formula & space group & case & method & ionization energy [eV] \\
\hline
(100)-oriented ordered InAs0.8Sb0.2 surface & Imm2 & 6.6 Å film & PBEsol & 4.85 \\
HfS2 & R-3m & sheet, 3 layers & r2SCAN+D3(BJ) & 6.68 \\